Within DFT (r2SCAN), the (001) NiCuAl surface (space group Cmcm) (5.7 Å thick film) is found to have a specific surface energy of 2.0 J m⁻².

Within DFT-PBEsol, the (100) cadmium oxide surface (space group I4/mcm) (7.6 Å thick film) is found to have a specific surface energy of 0.6 J m⁻². Experimentally, CdO (Fm-3m) has a mean surface energy of 0.5 J/m² (rough surface enthalpy from heat of dissolution of powder, heat of solution calorimetry).

Within DFT-PBEsol, the (11-20) Pt₃Ag surface (space group R-3m) (8.3 Å thick film) is found to have a specific surface energy of 2.1 J m⁻².

the (11-20) TaVMoC₂ surface (space group R3m) (4.5 Å thick film) was studied in N12 (remark: doubtful: it includes the strain energy of another functional's geometry), where its specific surface energy equals 3.3 J m⁻².

the (11-20) Ta₃TiC₂Sn₂ surface (space group P3m1) (8.0 Å thick film) was studied in PET-OMat-S (machine-learned potential), where its specific surface energy equals 1.9 J m⁻².

Within DFT-PBEsol, the (100) SFMO surface (space group I4/m) (11.0 Å thick film) is found to have a specific surface energy of 1.1 J m⁻².

Within hybrid DFT (HSE06), the (10-10) surface of Y3IrPd2Al3 (space group P-62m) (18.1 Å film) (remark: doubtful: it includes the strain energy of another functional's geometry) is found to have a specific surface energy of 1.3 J m⁻².

the (100) ordered InGaS₁.₅Se₁.₅ surface (space group C2) (19.0 Å thick film) was studied in mBEEF (remark: doubtful: it includes the strain energy of another functional's geometry), where its specific surface energy equals 0.2 J m⁻².

Within DFT-PBEsol, the (110) surface of Sc2ZrPd (space group P4/mmm) (11.6 Å film) is found to have a specific surface energy of 1.4 J m⁻².

Within hybrid DFT (HSE06), the (100) Au₃Ag₅ surface (space group I-4m2) (8.1 Å thick film) (remark: doubtful: it includes the strain energy of another functional's geometry) is found to have a specific surface energy of 0.9 J m⁻².

Within DFT (r2SCAN), the (001) Hf₂V₂C₃ surface (space group C2/m) (14.9 Å thick film) (remark: doubtful: it includes the strain energy of another functional's geometry) is found to have a specific surface energy of 2.3 J m⁻².

the (110) Sr₄Mg₃Ag surface (space group P4/mmm) (5.7 Å thick film) was studied in HISS (remark: doubtful: it includes the strain energy of another functional's geometry), where its specific surface energy equals 0.4 J m⁻².